First-principles data

Crystal & Symmetry & Case & Method & Remark & Result \\
\hline
PCl$_{3}$ on clean α-Al$_{2}$O$_{3}$(0001) & - & coverage 0.73 per nm², intact & r2SCAN+rVV10 & at best metastable, as a reacted form is lower in r2SCAN+rVV10 & net Bader charge of the adsorbate 0.00 e; E$_{vac}$(after adsorption) − E$_{vac}$(before adsorption) -0.41 eV \\
dissociation of adsorbed CH$_{3}$CH$_{2}$CH into adsorbed CH$_{3}$CH$_{2}$C and H on Ni/Si-terminated NiSi(010) (b < a < c setting) & - & - & RPBE//rev-vdW-DF2 & not checked against measurements & reaction energy for separately adsorbed reactants and products 0.27 eV \\
O at an interstitial site in amorphous In-Ga-Zn oxide (In:Ga:Zn = 1:3:6 at. ratio) & - & at a site where it rests at charge 0 as a peroxide ion, with O bonded to Ga at 1.88 Å, Zn at 2.04 Å, and O bonded to Ga at 1.99 Å, Zn at 2.00 Å & DD-PBE0 & a learned potential made the glass; not checked against measurements, and a related check on crystals missed; a single hole may be bound too weakly; one site in one model; a lower form of another sort isn't counted & acceptor level (-1/0) below E$_{c}$ 0.85 eV; double acceptor level (-2/-1) below E$_{c}$ 2.20 eV; acceptor level (-1/0) above E$_{v}$ 2.84 eV; double acceptor level (-2/-1) above E$_{v}$ 1.49 eV \\
RuCl2(CO)2 on I/Ru(0001) at an I precoverage of 4.9 atoms/nm² & - & 1.02 nm² cell & optB88-vdW//rev-vdW-DF2 & the same calculation in rev-vdW-DF2 missed its lab check on clean surfaces & formation energy referenced to solid Ru and gas-phase CH$_{4}$, H$_{2}$O, HCl and H$_{2}$ 1.64 eV \\
alpha-quartz silicon(IV) oxide & #154 & F–B defect pair (F$_\text{O}$–B$_\text{Si}$), charge 0, C1 symmetry, local vibrational mode: the 2nd highest of 5 & PBEsol at r2SCAN's lattice & its lab check passed, but had no case like this & mode frequency (harmonic) 1323 cm^-1 \\
the reaction RuCl4* + AlH2* → AlH2Cl* + RuCl3* on Al-terminated RuAl(100) & - & - & rev-vdW-DF2 & this method missed its lab check & activation barrier with respect to the separately adsorbed reactants 0.74 eV \\
bare TiN(100) surface & - & reaction Ru(EtCp)(dmpd) → Ru(EtCp)* + dmpd* (Ru(EtCp)(dmpd) = (2,4-dimethylpentadienyl)(ethylcyclopentadienyl)ruthenium), 1.16 nm² cell, gas at 10 Pa & transition-state theory on r2SCAN+rVV10 & this method missed its lab check on sticking probabilities; a higher saddle may lie on the way; crowded by its periodic images; the product can fall back, so it assumes a further step that takes 1 s & log10 of the net rate per site in s⁻¹ at 150 °C, for this reaction in the absence of competing ones -2.9; log10 of the net rate per site in s⁻¹ at 250 °C, for this reaction in the absence of competing ones -2.9; log10 of the net rate per site in s⁻¹ at 350 °C, for this reaction in the absence of competing ones -4.5; log10 of the net rate per site in s⁻¹ at 450 °C, for this reaction in the absence of competing ones -5.7 \\
the gas-phase dissociation WOCl4(SMe2) → WOCl4 + Me2S & - & - & PBE0-D3(BJ)//ωB97X-D3(BJ) & not checked against measurements & ΔE$_{diss}$(0 K) 0.75 eV \\
CH$_{2}$CHCH$_{2}$ adlayer on Si-terminated MnP-type RhSi(011) (b < a < c) & - & 1.58 nm² cell & rev-vdW-DF2 & a forced packing, past saturation & work function at a coverage of 8.2 per nm² 4.19 eV; mean atoms-in-molecules (Bader) net charge per adsorbate at 8.2 per square nanometre -0.48 e \\
InGaZnO$_{4}$ quenched into the amorphous state at 3 K ps⁻¹ & - & In atom (bonded to 6 O; 3.88 Å from the defect) at interstitial H (charge -1; as a hydroxyl; nearest metals Ga at 2.4 Å, Zn at 2.6 Å, Ga at 2.6 Å, In at 2.7 Å and In at 2.9 Å) & LAK on r2SCAN geometries & such values missed their lab check, which had only other elements; a learned potential made the glass; metals trap two of the electrons, and in HSE06 such forms are almost never as stable as charge +1; includes a lasting rearrangement of the glass & ¹¹⁵In quadrupolar coupling constant C_Q 205 MHz \\
single K atom on freestanding pristine monolayer 1T-HfSe$_{2}$ & - & - & rev-vdW-DF2 on r2SCAN+rVV10 geometries & the same calculation in r2SCAN+rVV10 missed its lab check; may not be converged & saddle-point energy for passing through, measured from the free-atom limit 3.12 eV \\
monoclinic diarsenic tritelluride & - & Sn at the As position (Sn$_\text{As}$), on the 4i site with 6 Te neighbours at a mean 2.87 Å & r2SCAN+rVV10 & - & Sn–Te nearest-neighbour bond length for charge +1 2.87 Å; distance of the Sn atom from the lattice site, charge +1 0.12 Å; Sn–Te nearest-neighbour bond length for charge 0 2.92 Å; distance of the Sn atom from the lattice site, charge 0 0.01 Å; Sn–Te nearest-neighbour bond length for charge -1 2.97 Å; distance of the Sn atom from the lattice site, charge -1 0.09 Å \\